GaAl2N3 (space group P3m1), neutral N vacancy (site 3 of 6), 48-atom cell, from the pure elements / PBE+D3(BJ) (remark: doubtful: it includes the strain energy of another functional's geometry) / formation energy: 5.51 eV
trigonal NaK₃Te₂O₆ (space group P3̄, no. 147) / WC / volume: 18.1 Å³/atom